DFT results

When ZnAlAsSe (R3m) is calculated with PBEsol (remark: without LO-TO splitting), the highest-frequency Γ mode without LO–TO splitting is 364 cm⁻¹.